Calculated properties

r2SCAN meta-GGA predicts that a phosphorus interstitial (Pᵢ) in tungsten monocarbide (WC) [P6̄m2, no. 187] (alternative low-energy site, P coordinated by 3 C, 1.68 Å from the nearest ideal C position) has a vibrational energy ħω of P in the fixed host (lowest of three modes) of 64 meV, a vibrational energy ħω of P in the fixed host (middle of three modes) of 73 meV and a vibrational energy ħω of P in the fixed host (highest of three modes) of 73 meV.